When CoAgAl (P3m1) is calculated with SevenNet-0 (machine-learned potential), the C44 is 20.77 GPa, the ν (Hill average) is 0.409, the polycrystalline longitudinal sound velocity is 4.649 km/s, the vt (polycrystal) is 1.821 km/s and the Debye temperature from elastic constants is 254.3 K. When rhombohedral TlInP2 (R3m) is calculated with MACE-MPA-0 (machine-learned potential), the V/N is 27.3 Å3/atom. We ran GGA-PBEsol on monoclinic Ru2SnSeS2 (Pc) (+2% uniaxial strain along [010]) and found that its calculated band-gap energy is 0.00 eV. When monoclinic Ge3S2Se2Te2 (C2/m) is calculated with rev-vdW-DF2, the V/N is 23.9 Å3/atom. We ran r²SCAN on aktashite (Cu6Hg3As4S12) and found that its average electron effective mass is 0.12 m_0. We ran GGA-PBE on Ta7Fe6 (R-3m) (no spin) and found that its unit-cell edge length a is 4.979 angstrom, its c is 26.27 angstrom, its crystal density is 14.15 g/cm³ and its avg. NN distance rNN is 2.558 angstrom. We ran PBE0@PBE on orthorhombic B3NAs2 (Imm2) and found that its calculated direct gap Eg,dir is 2.163 eV. We ran r²SCAN on Ag3PS4 (I-42m) and found that its average electron effective mass is 0.23 m_0.